First-principles data

Within GAM, Al₂NP [#156] is found to have a min. optical phonon freq. at Γ (imag. as negative) of 161.7 1/cm.

Within PET-MAD-S 1.6 (machine-learned potential), Cs2Li3At5 [C2/m] (remark: doubtful: it relaxed to a cell whose proportions differ from the given one's by over 8%; without LO-TO splitting) is found to have a highest-frequency Γ mode without LO–TO splitting of 283 1/cm.